r2SCAN+rVV10 run on B20 PdGa(110)/hexagonal Cr₂AlC(0001) interface finished: interface separation energy = 3.70 J m-2, minimum distance across the interface d_min = 2.42 Å, ΔΦ (PdGa relative to Cr₂AlC) = -0.302 eV
r2SCAN+rVV10 run on tetragonal CuGaSe₂(101)/tetragonal CuInSe₂(101) interface finished: interface separation energy = 1.17 J m-2, minimum distance across the interface d_min = 2.42 Å, interface dipole Δ = -0.120 eV
r2SCAN+rVV10 run on PbFCl-type CaHBr(001)/cubic Ge(100) interface, lattice match 3 finished: interface separation energy = 0.314 J m-2, minimum distance across the interface d_min = 2.84 Å, interface dipole Δ = -0.0710 eV
r2SCAN+rVV10 run on hcp Tl(101̄1)/hexagonal CdS(101̄0) interface (remark: this method failed a lab check: work of separation) finished: interface separation energy = 0.578 J m-2
r2SCAN+rVV10 run on α-MoB(001)/C49 ZrSi₂(021) interface finished: interface separation energy = 3.11 J m-2, minimum distance across the interface d_min = 1.95 Å, ΔΦ (MoB relative to ZrSi₂) = -0.158 eV
r2SCAN+rVV10 run on tetragonal Na₂HgO₂(001)/hexagonal MoSe₂(0001) interface finished: interface separation energy = 0.313 J m-2, minimum distance across the interface d_min = 3.04 Å, interface dipole Δ = -0.638 eV
r2SCAN+rVV10 run on hexagonal SrAgP(0001)/hexagonal BN(0001) interface finished: interface separation energy = 0.374 J m-2, minimum distance across the interface d_min = 3.09 Å, interface dipole Δ = 0.417 eV
r2SCAN+rVV10 run on double-layer CrSiTe₃ (remark: this method failed a lab check: work of separation) finished: separation work = 0.274 J m-2